First-principles data

We ran PBEsol on HSE06 geometries on interstitial O (charge 0; 2.3 Å into the amorphous Al2O3 from the interface; nearest its centre are O at 0.0 Å, O at 1.5 Å and Al at 1.9 Å) in a stack of bilayer of a-Al2O3 on top of a-InGaZnO4 (remark: atoms' shifts narrowly missed their lab check; one small model of the interface; includes a wider rearrangement of the stack; atoms move off their sites) and found that its initial-state O 1s XPS shift produced by the defect at a single atomic site 3.3 Å from its center is 0.25 eV, its mean initial-state O 1s core-level shift (CLS) in binding energy due to the defect for 2 atoms at 3.4 Å from its centre is 0.17 eV and its initial-state Al 2p XPS shift produced by the defect at a single atomic site 3.4 Å from its center is 0.46 eV.
We ran PBEsol on HSE06 geometries on interstitial H (charge +1; 4.0 Å into the amorphous Al2O3 from the interface at the Si face (0001) of 4H-SiC; nearest its centre are H at 0.0 Å, O at 1.0 Å and O at 2.2 Å) in a stack of heterostructure of Al2O3 on 4H-SiC with (0001) substrate orientation (remark: atoms' shifts narrowly missed their lab check; one small model of the interface) and found that its initial-state O 1s XPS shift produced by the defect at a single atomic site 1.0 Å from its center is 2.66 eV, its initial-state O 1s XPS shift produced by the defect at a single atomic site 2.2 Å from its center is 0.58 eV, its initial-state Al 2p XPS shift produced by the defect at a single atomic site 2.3 Å from its center is 0.91 eV, its defect-induced Al 2p core-level binding energy shift (initial-state approximation, single atom at 2.5 Å from the defect centre, lower-valued of 2 groups there) is 0.40 eV, its defect-induced initial-state Al 2p binding-energy shift for one atom 2.5 Å from the defect center (higher-valued of 2 site types at that distance) is 0.71 eV and its initial-state O 1s XPS shift produced by the defect at a single atomic site 2.6 Å from its center is 0.42 eV.
When an O vacancy with added H (charge +1; 1.9 Å into the amorphous HfO2 from the interface; nearest its centre are H at 0.0 Å, Hf at 2.2 Å and Hf at 2.2 Å) in a stack of a-HfO2 on monolayer WSe2 is calculated with PBEsol on HSE06+D3(BJ) geometries (remark: atoms' shifts narrowly missed their lab check; one small model of the interface), the defect-induced initial-state O 1s binding-energy shift for one atom 3.9 Å from the defect center (higher-valued of 2 site types at that distance) is 0.55 eV, the initial-state O 1s XPS shift produced by the defect at a single atomic site 4.1 Å from its center is 0.31 eV and the initial-state Se 3d XPS shift produced by the defect at a single atomic site 4.2 Å from its center is 0.12 eV.
We ran PBEsol on HSE06+D3(BJ) geometries on an O dangling bond (backed by three Hf) (charge -1; 1.5 Å into the amorphous HfO2 from the interface; nearest its centre are O at 0.0 Å, Hf at 2.1 Å and Hf at 2.2 Å) in a stack of a-HfO2 on monolayer MoS2 (remark: atoms' shifts narrowly missed their lab check; one small model of the interface) and found that its initial-state O 1s XPS shift produced by the defect at a single atomic site 0.0 Å from its center is -1.48 eV, its initial-state Hf 4f XPS shift produced by the defect at a single atomic site 2.1 Å from its center is -0.34 eV, its defect-induced Hf 4f core-level binding energy shift (initial-state approximation, single atom at 2.2 Å from the defect centre, lower-valued of 2 groups there) is -0.33 eV, its defect-induced initial-state Hf 4f binding-energy shift for one atom 2.2 Å from the defect center (higher-valued of 2 site types at that distance) is -0.25 eV, its initial-state O 1s XPS shift produced by the defect at a single atomic site 2.4 Å from its center is -0.20 eV and its defect-induced O 1s core-level binding energy shift (initial-state approximation, single atom at 2.6 Å from the defect centre, lower-valued of 2 groups there) is -0.38 eV.